DFT results

[r2SCAN+U] BaFeF4 (space group Cmc21), (100) surface, ending in half a plane of BaFeF4 over BaFeF4, from the bulk band edges: ionization potential = 3.89 eV
[HSE] BaTe2 (barium ditelluride) (space group I4/mcm), (110) facet, a half-occupied layer of Te termination above Te, from the bulk band edges: ionization potential = 4.85 eV
[r2SCAN+U] (0001) Fe4SrBaO8 surface (space group P-31m), a half-occupied layer of Sr termination above 3 O, from the bulk band edges: ionization potential = 3.61 eV
[HSE] Cu2ZnGeSe4 (space group I-4), (110) surface, ending in CuGeSe2 over CuZnSe2, from the bulk band edges: ionization potential = 5.34 eV
[HSE] (001) SnAu2BaS4 surface (space group C2221), a half-occupied layer of Ba termination above S, from the bulk band edges: ionization potential = 4.15 eV
[HSE] (010) Nb2BaN4 surface (space group Cc), N termination above Nb, from the bulk band edges: ionization potential = 5.14 eV
[r²SCAN] (001) BiBaBS4 surface (space group C2/m), 2 S termination above B, from the bulk band edges: ionization potential = 6.05 eV
[r2SCAN+U] (210) V2CrRbO7 surface (space group P2/c), 2 O termination above O, from the bulk band edges: ionization potential = 6.80 eV
[r2SCAN+rVV10] CdInPSe (space group R3m), (11-20) surface, ending in CdInPSe over CdInPSe, from the bulk band edges: ionization potential = 5.65 eV
[HSE] (010) Cr2Bi6O15 surface (space group Ccc2), O termination above Bi, from the bulk band edges: ionization potential = 7.08 eV
[r2SCAN+U+rVV10] (110) CoCs3Br5 surface (space group I4/mcm), a half-occupied layer of Cs2Br2 termination above Cs, from the bulk band edges: ionization potential = 6.09 eV
[r2SCAN+rVV10] (001) In2BaSe4 surface (space group Fddd), a half-occupied layer of Ba termination above Se, from the bulk band edges: ionization potential = 4.48 eV
[r²SCAN] (10-11) YRbO2 surface (space group R-3m), a half-occupied layer of Rb termination above O, from the bulk band edges: ionization potential = 3.11 eV
[HSE] (11-20) rhombohedral germanium monotelluride surface, a half-occupied layer of GeTe termination above GeTe, from the bulk band edges: ionization potential = 4.64 eV
[r2SCAN+rVV10] (112) BiSrS2F surface (space group P4/nmm), SrS termination above Bi, from the bulk band edges: ionization potential = 4.78 eV
[HSE] AlVO4 (aluminium vanadate) (space group P-1), (001) facet, 3 O termination above Al, from the bulk band edges: ionization potential = 8.84 eV
[HSE] (011) orthorhombic lanthanum gallate surface (space group Pnma), a half-occupied layer of O termination above a half-occupied layer of Ga, a half-occupied layer of O and LaO, from the bulk band edges: ionization potential = 7.58 eV
[HSE] BaPtO3 (space group P63mc), (11-20) surface, ending in O over BaPtO, from the bulk band edges: ionization potential = 6.19 eV
[HSE] RbLuS2 (space group R-3m), (0001) surface, ending in half a plane of Rb over S, from the bulk band edges (remark: The ionisation energy lies outside the usual range, so it may be wrong): ionization potential = 1.91 eV
[r2SCAN+U] (001) Ni3Mg2O8 surface (space group C2/m), O termination above O and 2 Ni, from the bulk band edges: ionization potential = 7.60 eV
[r²SCAN] (011) Na2TmWO8P surface (space group Ibca), Na termination above Tm, from the bulk band edges (remark: 4f levels left out): ionization potential = 6.40 eV
[HSE] (0001) CaAl2Si2-type Cd2BaAs2 surface (space group P-3m1), Cd termination above As, from the bulk band edges: ionization potential = 4.43 eV
[r2SCAN+rVV10] (10-10) Al3TbCl12 surface (space group P3112), 2 Cl termination above 2 Al, 4 Cl, 2 Cl, Tb (out of TbCl2) and 4 Cl, from the bulk band edges (remark: 4f levels left out): ionization potential = 8.88 eV
[HSE] Zn3Te2Se (space group Cc), (010) surface, ending in Zn over 2 Te, from the bulk band edges: ionization potential = 5.75 eV